When Bi2InTe (P-3m1, No. 164) is calculated with r2SCAN+rVV10, the mass density is 7.52 g/cc, the formation energy with respect to competing phases is 37 meV atom⁻¹, the E_coh per atom is 2.75 eV atom⁻¹ and the DOS at E_F is 0.11 per eV per atom.

We ran r2SCAN+U on NiY2SrO5 (Pnma, No. 62) and found that its mass density is 5.63 g/cc and its formation energy with respect to competing phases is 37 meV atom⁻¹.